- Cl-loss channel forming SiCl2⁻ in DEA to gaseous SiCl3: CCSD(T)//ωB97X-D3(BJ) (remark: not checked against measurements) thermochemical threshold energy at 0 K 1.61 eV
- gas-phase dissociative ionization e⁻ + PH(tBu) → P(tBu)⁺ (rearranged) + H + 2 e⁻: B2GP-PLYP-D3(BJ)//ωB97X-D3(BJ) (remark: not checked against measurements) thermochemical threshold energy at 0 K 10.33 eV